Calculated properties

crystal  space group  system  functional  remark  ΔHf [eV atom⁻¹]  observed
Ge2NiTa5Zr  Amm2  -  PET-OMat-S (machine-learned potential)  -  -0.28  -
Fr2PtH2  I4/mmm  -  MS-PBEl  doubtful: it includes the strain energy of another functional's geometry  -0.18  -
Al5Sc2Zr  I4/mmm  -  r2SCAN+D3(BJ)-ATM+SOC  doubtful: it includes the strain energy of another functional's geometry  -0.51  -
AsHf2Mg2Sb  Cmcm  -  MS-PBEl  -  -0.48  -
MgRh2In  Cmcm  -  GGA-PBEsol  -  -0.52  -
NbNi  P4/mmm  -  BEEF-vdW  -  -0.15  NbNi (phase not stated): formation enthalpy = -45.2 kJ/mol
NbSeI  F-43m  -  GGA-PBEsol  -  -0.88  -
Hf3Se  Cmcm  -  AM05  doubtful: it includes the strain energy of another functional's geometry  -0.58  -
Au2BaMgZn  I-4m2  -  HSE  doubtful: it includes the strain energy of another functional's geometry  -0.55  -
AlAuS2  R-3m  -  WC  doubtful: it includes the strain energy of another functional's geometry  -0.75  -
HfTiTe4  P2/m  -  r2SCAN+D3(BJ)  -  -0.89  -
AgCu  P4/nmm  -  optPBE-vdW  doubtful: it includes the strain energy of another functional's geometry  0.05  -
TiMn2Sb  Fm-3m  -  BEEF-vdW  doubtful: it includes the strain energy of another functional's geometry  -0.20  -
N3O3Y8  C222  -  r²SCAN  -  -2.16  -
RuPt4Pd3  I4/mmm  -  mBEEF  doubtful: it includes the strain energy of another functional's geometry  0.01  -
CuRh  I4_1/amd  -  DFT-LDA  doubtful: it includes the strain energy of another functional's geometry  0.12  -
TlHgInCl6  P312  -  SOGGA11  doubtful: it relaxed to a cell whose proportions differ from the given one's by over 8%  -0.94  -
La2O5Sn  Pbam  -  optB86b-vdW  doubtful: it includes the strain energy of another functional's geometry  -3.04  -
Co2Ni6Pt  C2/m  -  GGA-PBEsol  -  -0.02  -
BiSe3Sn  P2_1/m  -  r2SCAN+SOC  doubtful: it includes the strain energy of another functional's geometry  -0.32  -
HfSbTe4  C2/m  freestanding sheet, 1 monolayer  vdW-DF3-opt2  doubtful: it includes the strain energy of another functional's geometry  -0.32  -
VNi2Ga  I4/mmm  -  HSE  doubtful: it includes the strain energy of another functional's geometry  -0.31  -
Al4As2GaInP4  Cm  -  DFT-LDA  doubtful: it includes the strain energy of another functional's geometry  -0.46  -
Nb2C  Pnma  -  GGA-PBEsol  -  -0.57  Nb2C (phase not stated): formation enthalpy = -45.4 kcal/mol (298 K)